DFT results

Compound, Space group, System, Theory, Result
δ′-NbN, P63/mmc, "C substituting for N, 1 in 18", SevenNet-0 (machine-learned potential), substitution energy 0.94 eV
LiBiSeTe, Pmn21, "(100) surface, 6.7 Å film", PBEsol, CBM depth below vacuum 4.26 eV